Crystal, Case, Theory, Shortest N-Ru bond length between adsorbate and surface [Å]
"NH/Ru(0001), clean surface", molecularly adsorbed at 0.99 per nm², rev-vdW-DF2, 2.01